tetragonal Au₂MgZn (space group P4/mmm, #123), lattice parameters set to Au₂AgZn values
functional: HSE06 hybrid DFT
remark: doubtful
Fermi velocity averaged over the Fermi surface: 12.62 10⁵ m/s

tetragonal Cd₃WN₄ (space group I-42m, #121)
functional: r2SCAN meta-GGA
crystal density: 7.848 g/cc
average nearest-neighbor distance ⟨dNN⟩: 2.016 Å
lattice parameter a: 4.999 Å
cell length c: 9.772 Å
mean distance between the cadmium site and the 4 closest atoms: 2.255 Å